Computed values

Formula & Symmetry & System & Theory & Remark & Result \\
\hline
amorphous InGaZnO4 surface with OH at an areal density of 6.9 nm⁻² & - & surface O atom (bonded to Ga and In, and to Zr of the adsorbate; 0.4 Å below the adsorbate-free surface's top heavy atom) beside reacted Zr(NMe2)4 (turned into C8H25N4Zr (with H from the slab, on Ga and O)), coverage 0.86 per nm² & HSE06 ΔSCF on r2SCAN+rVV10 geometries & its lab check passed, but had no case like this; one small patch, and a learned potential made the glass; the surface is metastable, as it has a lower form; other products may be lower & oxygen 1s ionisation energy referred to the adsorbate-free surface's vacuum level after calibration against a single measured line 534.51 eV; O 1s binding energy shift relative to the substrate peak -0.02 eV \\
In-doped wurtzite AlN with In on 4.17% of cation sites & - & stress-free, one quasi-random Al46In2N48 cell & r2SCAN+rVV10 & this method missed its lab check & thickness-mode electromechanical coupling coefficient kt² 6.5 % \\
substrate-free Hf0.5Zr0.5O2 film with a thickness of 8 cation layers, cut parallel to the (011) plane of the polar Pca21 crystal & - & polar axis c, Hf and Zr in alternate planes, with 2 H2O taken up on each face and 1 × (H⁺ taken off on the positive face and H⁺ added on the negative face) per 37 Å² cell & r2SCAN+rVV10 & not checked against measurements & separation of cation layers 1 and 2 (layer 1 at the face with positive polarization charge) 1.657 Å; separation of cation layers 2 and 3 (layer 1 at the face with positive polarization charge) 1.854 Å; separation of cation layers 3 and 4 (layer 1 at the face with positive polarization charge) 1.763 Å; separation of cation layers 4 and 5 (layer 1 at the face with positive polarization charge) 1.801 Å; separation of cation layers 5 and 6 (layer 1 at the face with positive polarization charge) 1.773 Å; separation of cation layers 6 and 7 (layer 1 at the face with positive polarization charge) 1.809 Å \\
Ir(111), with a quarter layer of O in fcc hollows (2×2) & - & C atom (in C4F5; bonded to 2 F and C, and to Ir of the surface) of reacted hexafluorobutadiene (split into F (on Ir) and C4F5 (on Ir and O)), coverage 0.98 per nm² & RPBE ΔSCF on r2SCAN+rVV10 geometries & its lab check passed, but had no case like this; other products may be lower & binding energy Eb of the carbon 1s level with respect to the Fermi energy after calibration to one experimental line 287.28 eV \\
amorphous SiO2 with 4.1 OH per nm² & - & reaction O-H* + MoCl5 → O-MoCl4* + HCl at a full inhibitor layer of tris(dimethylamino)(methyl)silane (bound by SiMe(NMe2)3 + H* → SiC5H15N2* + C2H7N; 1.4 per nm²), less one molecule per cell,, 1.45 nm² cell, gas at 10 Pa & transition-state theory on optB88-vdW//r2SCAN+rVV10 & not checked against measurements; one patch of a glass that a learned potential made; the slab has a lower form; with estimated vibrations & base-10 logarithm of the per-site net rate in s⁻¹ at 250 °C, assuming no competing reactions 4.1; base-10 logarithm of the per-site net rate in s⁻¹ at 400 °C, assuming no competing reactions 3.8; base-10 logarithm of the per-site net rate in s⁻¹ at 550 °C, assuming no competing reactions 3.1 \\
substrate-free ZrO2 film with a thickness of 8 cation layers, cut parallel to the (110) plane of the polar Pca21 crystal & - & polar axis c, with 3 HF taken up on each face per 37 Å² cell & one-shot HSE06 on r2SCAN+rVV10 orbitals and geometries & not checked against measurements; sensitive to the arrangement of H; the k-mesh can miss a band edge & mean ionization potential (IP) of the top and bottom surfaces 8.65 eV; mean electron affinity of the two faces 2.90 eV; calculated energy gap (counting any surface states) 5.75 eV \\
In-doped wurtzite GaN with In on 4.17% of cation sites & - & stress-free, one quasi-random Ga46In2N48 cell & LDA & not checked against measurements & thickness-mode electromechanical coupling coefficient kt² 1.8 % \\
Si0.5Ge0.5(100)-(2×1), with one H on each dimer atom, after replacing 6.5 H per nm² by F & - & reaction H(surface) + 1/2 F2(g) → F(surface) + 1/2 H2(g), 1.23 nm² cell & RPBE//r2SCAN+rVV10 & r2SCAN+rVV10 missed its lab check on metals; a rebuilt layer, which a real surface needn't reach; one random arrangement of the alloy & mean ΔE_rxn from zero up to this coverage -3.37 eV \\
bixbyite In2O3 & Ia-3 & Cu on In's site, on the In site with 6 O neighbours at a mean 2.19 Å, net spin 2 μB at charge 0 and 1 μB at charge -1, in a metastable form at charge 0 & r²SCAN & the host also self-traps holes; such values missed their lab check & full width at half maximum of the emission band at 0 K for hole capture at charge -1 0.39 eV \\
thermal ALD of RuAl on Al-terminated RuAl(100) from Ru(Me-amd)2(CO)2, then Al(CH3)3, then H2 & - & doses: 10 Pa for 2 s then 100 Pa for 10 s then 100 Pa for 10 s, with 5 s purges, Me-amd: N,N'-dimethylacetamidinate & a mean-field microkinetic model on optB88-vdW//rev-vdW-DF2 (worse than guessing on published processes) & this model missed its lab check; depends on steps whose barriers are unknown; growth from the precursor alone may be false; the precursor already loosens a ligand as it lands; the model has no sink for the precursor's carbon, so any that stays limits growth; no growth of RuAl, with solid C favoured; that may be false, as this functional puts deposition too far uphill; not yet steady & net Al gain per ALD cycle at a substrate temperature of 200 °C 0.011 atoms/nm²; net Ru gain per ALD cycle at a substrate temperature of 200 °C 0.00 atoms/nm² \\
atomic H on the Pt(111) surface & - & the most weakly bound atom of an adsorbed layer of 14.8 H atoms/nm² (7 per cell), with the others left on the surface, most stable site & rev-vdW-DF2 & - & h_H above the clean-surface top atomic plane 1.02 Å; H–Pt NN distance 1.86 Å; distance from H to its nearest H neighbor in the adlayer 2.79 Å; Bader charge on H -0.01 e \\
dissociation C3H6O3 ⇌ C3H5O3⁻ + H⁺ in water & - & ligand, in any protonation state: L-lactate & ωB97M-V/C-PCM//B3LYP-D4 with no outer waters and a literature proton hydration energy & the same calculation in ωB97M-V/SMD missed its lab check & acid ionization constant (pK_a) at 25 °C 5.6 \\
gaseous Ru(acac)2(CO) & - & name: bis(acetylacetonato)(carbonyl)ruthenium & ωB97M-V//ωB97X-D3(BJ) & - & Ru(4d) character of the attached electron's orbital at the anion's equilibrium geometry 68 %; O(2p) character of the attached electron's orbital at the anion's equilibrium geometry 11 %; Ru(5s) character of the attached electron's orbital at the anion's equilibrium geometry 10 %; C(2p) character of the attached electron's orbital at the anion's equilibrium geometry 4 %; r_rms (added-electron orbital, anion at its optimized geometry) 1.5 Å \\
Ru(tmm)(CO)3 adsorbed on Ru(0001) precovered with 1.9 tmm per nm² & - & 1.59 nm² cell, tmm: trimethylenemethane & optB88-vdW//rev-vdW-DF2 & the same calculation in rev-vdW-DF2 missed its lab check on clean surfaces & adsorption energy, with more negative values meaning stronger binding -3.03 eV \\
beta-Si3N4 & P63/m & Ge on Si's site & HSE06 & the host's gap may be too narrow & (0/2-) transition level above the valence band 4.74 eV; (0/2-) transition level below the conduction band 1.03 eV \\
W on the Ni site at the Σ3 (112)[1-10] symmetric tilt grain boundary of CsCl-type NiAl & - & 4.98 solute atoms per nm² & r²SCAN & - & closest W-Al approach 2.46 Å; closest W-Ni approach 2.77 Å; q_Bader(W solute) -2.75 e; solute-induced expansion normal to the boundary (relative to the clean boundary) 0.26 Å \\
LuCoGe2 & No. 63 & r2SCAN structure, axes a < c < b & LAK & - & Fermi velocity averaged over the Fermi surface 6.40 ×10⁵ m/s \\
a-Ta2O5 slab with 4.7 surface OH per nm² & - & reaction O-H* + HfCpCl3 → O-Hf(C5H5)Cl2* + HCl (HfCpCl3 = trichloro(cyclopentadienyl)hafnium), 1.27 nm² cell, gas at 10 Pa & transition-state theory on ωB97M-V//r2SCAN+rVV10 & not checked against measurements; one patch of a glass that a learned potential made; other bonds change too; the slab has a lower form; with estimated vibrations & Arrhenius activation energy for product desorption into the gas phase at 250 °C 0.50 eV; base-10 logarithm of the product desorption rate constant in s⁻¹ at 250 °C 11.3 \\
amorphous indium gallium zinc oxide with an atomic ratio of In:Ga:Zn = 4:2:3 & - & interstitial H (charge -1) & r²SCAN & not checked against measurements; a learned potential made the glass; without the cell's charged background, about 0.2 eV higher per unit of positive charge; with the core hole its sign may differ; some sites include a lasting rearrangement of the glass; most sites probably have a lower form & initial-state O 1s binding energy shift (averaged over O atoms within 4 Å of the defect, relative to the same atoms in the defect-free structure, mean of 23 sites) -0.13 eV; lowest of 23 per-site averages of the initial-state O 1s XPS binding energy shift for oxygen within 4 Å of the defect, with respect to the same atoms in its absence -0.26 eV; defect-induced change in the average initial-state 1s binding energy of the same oxygen atoms within 4 Å of the defect (maximum across 23 sites) 0.07 eV \\
gas-phase reaction MgCp2(py) → MgCp2 + pyridine & - & py: pyridine & r2SCAN-D4//PBE0-D3(BJ) & not checked against measurements & bond strength as the dissociation enthalpy at T = 298 K 39.3 kJ mol⁻¹ \\
gas-phase reaction Zn(NMe2)2 → ZnH(NMe2) + MeN=CH2 & - & - & CCSD(T)//PBE0-D3(BJ) & not checked against measurements & molar enthalpy of reaction, Δ_rH_m, at 298 K 99.0 kJ mol⁻¹ \\
gaseous ZnMe & - & name: methylzinc & ωB97M-V without VV10//ωB97X-D3(BJ) & - & dipole moment μ 0.13 D \\
interstitially incorporated Cu in amorphous TaB2 & - & relaxed from the largest voids, mean over sites & RPBE on r2SCAN geometries & the same calculation in r2SCAN missed its lab check; a learned potential made the glass; other atoms move most in some hops; single hops understate the barrier to diffusion & smallest single-jump activation barrier 1.68 eV; transition-state solution energy for the easiest hop, relative to bulk copper 2.33 eV \\
the reaction 13 Al(CH3CH(CH2)CH3)3(g) + 3 TiBr4(g) → Ti3Al(s) + 12 Al(CH3CH(CH2)CH3)2Br(g) + 15/2 CH3CH(CH3)CH3(g) + 15/2 CH3C(CH2)CH3(g) & - & - & r2SCAN+rVV10//rev-vdW-DF2 & this method missed its lab check, putting depositions too far uphill & ZPE-uncorrected reaction energy (electronic energies only) -0.55 eV; free energy of reaction, ΔGr, at 200 °C and a partial pressure of 1 bar for each gas -9.53 eV; free energy of reaction, ΔGr, at 300 °C and a partial pressure of 1 bar for each gas -11.32 eV; free energy of reaction, ΔGr, at 400 °C and a partial pressure of 1 bar for each gas -13.08 eV \\
baddeleyite-type hafnium oxide & - & iron at an interstitial site, charge +3, spin 3/2, about Ci symmetry, nucleus: Fe with 4 O at 1.81 to 1.85 Å and 2 Hf at 2.58 to 2.59 Å, part of the defect and with the most spin & r2SCAN on HSE06 geometries & - & ∫(ρ↑ − ρ↓) dV over the atom's Voronoi cell 2.683 electrons \\
(bis(trimethylsilyl)amido)diethylindium adsorbed on hydroxylated α-Al2O3(0001), with 15.3 bridging OH per nm² & - & coverage 0.73 per nm², intact & r2SCAN+rVV10 & - & total Bader charge summed over the adsorbate atoms, net of nuclear charge -0.01 e; adsorption-induced vacuum level shift 0.76 eV \\
Si(110) covered with hydrogen except at the reacting site & - & loss peak (mostly the Si-H stretch of SiH bonded to three Si) in the infrared difference spectrum (after less before, reacting groups only, field normal to the surface, 20 cm-1 line width) of the step SiH2Cl2(g) → SiHCl2* + H* (at two bonded surface atoms (bare Si and bare Si)), 1.3 nm² cell & r2SCAN+rVV10 & not checked against measurements; this method's intensities are noisy on Si and Ge, and weak ones by twofold or more; the product may have lower forms & IR intensity loss per cell (equivalent single line of the same peak height) 17 km/mol \\
wurtzite aluminum nitride & - & migration of the hydrogen interstitial, path: the lowest for long-range travel along one line, charge -1 & r²SCAN & not checked against measurements & lowest eigenvalue of the saddle-point elastic dipole tensor relative to the orientation-averaged ground state (positive for lattice expansion) -10.9 eV; intermediate principal value of the saddle-point elastic dipole tensor relative to the orientation-averaged ground state (positive = expansive) 7.1 eV; maximum eigenvalue of the elastic dipole difference P_saddle − ⟨Pgs⟩, with ⟨ ⟩ the average over orientations (positive = expansive) 7.1 eV \\
dual cation-doped m-ZrO2 (P21/c) with Y on 6.25% and Ti on 3.12% of cation sites and charge-compensating vacancies on 1.56% of O sites & - & stress-free, one quasi-random Zr29Y2TiO63 cell & LDA & not checked against measurements & energy relative to the polar orthorhombic Pca2_1 phase -35.5 meV per formula unit \\
P-3m1 Pt2Al3(01-12) with one adsorbed H atom per cell & - & 151 Å² surface cell & r²SCAN & not checked against measurements & share of surface-reflected electrons that conserve k∥ 0.94; fraction of electrons undergoing interband reflection 0.44 \\
gas-phase reaction CH3CH2CH2CH2CH3 → CH3CH2CH2 + C2H5 & - & - & a collision-limit estimate on PBE0-D3(BJ) with Lindemann falloff & not checked against measurements & log10 of the upper-bound rate coefficient in s⁻¹ (300 °C, 100 Pa N2 buffer gas) -11.2 \\
BSG (Si30B8O72, B:Si = 4:15) & - & reaction Si-O + HF → Si-F + H-O of one molecule with one Si-O bond, at one 1.63 Å bond picked for a low transition state, with the attacked Si bonded to 4 O, and the leaving O to 2 Si at an angle of 133° to the bond & r2SCAN on r2SCAN+rVV10 geometries & the same calculation in r2SCAN+rVV10 missed its lab check on reaction energies; the glass is a bond-switching model & product-state energy with the free molecule plus empty glass as the zero of energy (negative = more stable) -0.05 eV \\